Calculated properties

Zr(NMe2)4 adsorbed on α-cristobalite SiO2(101) with 2.4 OSiMe3 and 2.4 OH per nm², non-dissociative adsorption, θ = 0.61 nm⁻² by rev-vdW-DF2//r2SCAN+rVV10 (remark: not checked against measurements; one of several forms of this termination) -> binding energy to the surface (negative if bound) -0.72 eV
B2H6 on the Ru(0001) surface covered by one monolayer of H occupying fcc threefold hollows, non-dissociative adsorption, θ = 0.99 nm⁻² by vdW-DF2 (remark: not checked against measurements) -> binding energy to the surface (negative if bound) -0.22 eV
SiMe3(OH) adsorbed on Si(100)-(2×1), with one H on each dimer atom, non-dissociative adsorption, θ = 0.85 nm⁻² by rev-vdW-DF2//r2SCAN+rVV10 (remark: not checked against measurements) -> binding energy to the surface (negative if bound) -0.37 eV
2,2,6,6-tetramethyl-3,5-heptanedione (enol) adsorbed on hydroxylated α-Al2O3(0001), with 15.3 bridging OH per nm², non-dissociative adsorption, θ = 0.73 nm⁻² by rev-vdW-DF2//r2SCAN+rVV10 (remark: not checked against measurements) -> binding energy to the surface (negative if bound) -0.88 eV